First-principles data

Q: What does r2SCAN+rVV10 give for C₁₀H₁₂N₂O₂ in P2₁?
A: The mean Bader charge (C) is 0.42 e, the mean Bader charge (H) is 0.05 e, the mean Bader charge (O) is -1.16 e and the mean Bader charge (N) is -1.26 e.

Task: estimate the DFT (r2SCAN) result for FeY₂Ge₂ in C2/m.
Answer: mean Bader charge (Y) 1.57 e, mean Bader charge (Fe) -0.24 e and mean Bader charge (Ge) -1.45 e

Q: What does r2SCAN+U give for Sc2CrSbO8 in Cmmm?
A: The mean Bader charge (Sc) is 2.14 e, the mean Bader charge (Cr) is 2.24 e, the mean Bader charge (Sb) is 3.08 e and the mean Bader charge (O) is -1.20 e.

Task: estimate the DFT (r2SCAN) result for AlFeSi in I4mm.
Answer: mean Bader charge (Fe) -1.08 e, mean Bader charge (Al) 1.97 e and mean Bader charge (Si) -0.89 e